Computed values

At the band alignment (HSE06, as a correction to r²SCAN) level, the (10-10) surface of AuInO2 (P63/mmc) (against: TiO2) shows a barrier for electrons from rutile TiO2 by HSE06 of 0.15 eV, a barrier for holes from rutile TiO2 by HSE06 of -2.47 eV and a limiting barrier from rutile TiO2 by HSE06 of -2.47 eV.
According to band alignment (HSE06, as a correction to r²SCAN+rVV10), a (102)-oriented BeGa<sub>2</sub>Te<sub>4</sub> surface (I-4, tetragonal) (against: TiO2) has a barrier for electrons from rutile TiO2 by HSE06 of 0.92 eV, a barrier for holes from rutile TiO2 by HSE06 of -2.73 eV and a limiting barrier from rutile TiO2 by HSE06 of -2.73 eV.